Simulation summary

r2SCAN predicts that PuIr2Si2 (P4/nmm) (remark: not the ground state) has a density of states N(E) averaged over approximately E_F ± 0.2 eV of 0.726 states/eV per atom, a spin polarisation of the electronic states near the Fermi level of 33.30 % and a maximum local spin moment of 4.832 μ_B.